Simulation summary

r2SCAN+rVV10 run on CO on C-type (bixbyite) Y₂O₃(111) after fluorination to 3.1 bridging F per square nanometre, associative (non-dissociative) adsorption at 0.52 nm⁻² finished: minimum C-Y distance between adsorbate C and surface Y = 2.75 Å, largest-magnitude change in C-O bond length on adsorption (signed) = -0.003 Å